Calculated properties

When the band of the Mo-O stretch of O bonded to Mo and Si (mixed with the Si-O stretch of O bonded to Mo and Si; one mode per cell) at the reacting site after the step O-MoCl4* + H2O → O-MoCl3(OH)* + HCl (earlier: MoCl5 binds at O-H and loses Cl as HCl) on α-cristobalite SiO2(101) slab bearing 4.9 single silanols (≡Si-OH) per square nanometer of surface (cell covering 1.6 square nanometres) is calculated with r²SCAN+rVV10 (remark: not checked against measurements; the product may have lower forms), the infrared band strength per cell for out-of-plane polarisation is 340 km/mol.
When the band of the symmetric stretch of H bonded to B and Si (mixed with the antisymmetric stretch of H bonded to B and Si; one mode per cell) at the reacting site after the step B2H6(g) → BH3* + BH3(g) (at the two atoms of one dimer (bare Si and bare Ge)) on otherwise H-covered Si(001)-2×1 (2.4 nm² cell) is calculated with DFT (PBEsol) (remark: not checked against measurements; the product may have lower forms), the infrared band strength per cell for out-of-plane polarisation is 2.4 km/mol.